| Formula | Symmetry | Functional | Remark | E_f [eV/atom] |
|---|---|---|---|---|
| Ca2GeO4 | Fddd | DFT-r2SCAN | - | -2.78 |
| ordered LaTe0.5Se0.25S0.25 | P2/m | DFT (LDA) | doubtful: it includes the strain energy of another functional's geometry | -1.88 |
| BaSI | C2/m | DFT-r2SCAN | - | -1.95 |
| Pb8S5Se3 | Cm | DFT (LDA) | - | -0.57 |